[rev-vdW-DF2] the reaction SiH3CH3* → SiH2CH3* + H* on Si-terminated CoSi2(111) precovered with 1.3 iPr-amd per nm², 1.49 nm² cell, iPr-amd: N,N'-diisopropylacetamidinate (remark: not checked against measurements): ΔE_rxn (species adsorbed separately) = -0.74 eV
[harmonic transition-state theory on optB88-vdW//rev-vdW-DF2] hydrogen abstraction from CH₃OH* by hfac* yielding CH₃O* and Hhfac* on the (100) face of rhodium, Hhfac: hexafluoroacetylacetone (enol), hfac: hexafluoroacetylacetonate (remark: the same calculation in rev-vdW-DF2 missed its lab check on barriers): log10 of the reverse reaction rate per site in s⁻¹ at unit coverages and 300 °C = 11.0